Computed values

* BaSi₂ (Fd3̄m, #227): r2SCAN+rVV10 density 3.71 g/cm³, energy above competing phases 422 meV/atom, cohesive energy 4.00 eV/atom, states at Fermi level 0.26 per eV per atom [experiment: BaSi2 (orthorhombic BaSi2 type, Pnma): density = 3.68 g/cm³]